crystal & space group & case & method & remark & result \\
\hline
Ta (tantalum) & P42/mnm & He in an interstitial position, another low site, He next to 4 Ta, 1.83 Å from the nearest ideal Ta site & r2SCAN+rVV10 on rescaled r2SCAN geometries & not checked against measurements & relative energy E_rel with respect to the site most favoured by r2SCAN (He with 4 neighbouring Ta, no zero-point correction) 0.01 eV \\
RhSi & Pnma & interstitial C, another low site, C next to 3 Si and 2 Rh, 1.43 Å from the nearest ideal Rh site & r2SCAN+rVV10 on rescaled r2SCAN geometries & not checked against measurements & site energy relative to the r2SCAN minimum, C surrounded by 3 Si and 2 Rh with displaced host Si, ZPE-uncorrected 0.05 eV \\